Computed values

CuAlGe2P4 (I-4); r2SCAN+rVV10; volume 19.3 Å³ per atom
gold silicide (Au8Si3) (Ibam); r2SCAN meta-GGA; volume 17.8 Å³ per atom
ZrV(BO3)2 (R-3); r2SCAN meta-GGA; volume 10.1 Å³ per atom
Si11As4 (F-43m); r2SCAN meta-GGA; volume 20.9 Å³ per atom